DFT results

r2SCAN gives FeMn3B2 [Fmm2, orthorhombic] (ε_biax = +1% in the (001) plane) a mean atomic volume of 8.6 Å³/atom.

PBEsol gives BaNiSn2 [R-3m, rhombohedral] (remark: without LO-TO splitting) a highest Γ-point phonon frequency of 185 cm-1.

r2SCAN+D3(BJ) gives B2S2O9 [C2] a softest optical mode frequency at q = 0 (negative if unstable) of 98.87 cm-1.

PET-OMat-S (machine-learned potential) gives SrZn4Si3 [P4/mmm] a mean atomic volume of 18.7 Å³/atom.

optB88-vdW predicts that InAlGe2 [P4/mmm] has a formation enthalpy of 0.17 eV atom⁻¹.

r2SCAN gives ZrIr2Zn [P4/mmm, tetragonal] (ε_biax = +0.75% in the (110) plane) a density of states N(E) averaged over approximately E_F ± 0.2 eV of 0.221 states/eV per atom, an average Fermi velocity of 5.988 10⁵ m/s, an E_strained − E_unstrained of 2.172 meV/atom and an average in-plane stress (tensile positive) of 3.048 GPa.

HSE06 predicts that Zn2ZrO4 [Imma, orthorhombic] has a mean atomic volume of 11.9 Å³/atom.

r2SCAN gives K2RbSc3S6 [Cm, monoclinic] a mean atomic volume of 23.6 Å³/atom.

r2SCAN predicts that InGa3P2Sb2 [Pm, monoclinic] (-4.5% uniaxial strain parallel to [100]) has a cell length a of 6.501 Å, a lattice constant b of 4.162 Å, a lattice parameter c of 7.356 Å, a density ρ of 5.252 g/cm³, a mean nearest-neighbour distance of 2.444 Å and a shortest P nearest-neighbour distance of 2.361 Å.

WC predicts that tungstia [Pm-3m, cubic] has a calculated minimum vertical band gap of 1.655 eV. Experimentally, WO3 (P21/c) has a smallest direct gap of 3.5 eV (direct optical gap, photoelectrochemical).

PBEsol predicts that Cd2HfO4 [C2/m] (+2.25% biaxial strain in the (001) plane) (remark: without LO-TO splitting) has a highest Γ-point phonon frequency of 662 cm-1.

r2SCAN predicts that Cd3ZnS4 [R3m] has a mean atomic volume of 23.9 Å³/atom.